1. hexagonal ZrIrSn in P-62c, hexagonal: r²SCAN cohesive energy per atom 6.19 eV per atom
2. A15 Mo3Ga: r2SCAN+rVV10 cohesive energy per atom 5.46 eV per atom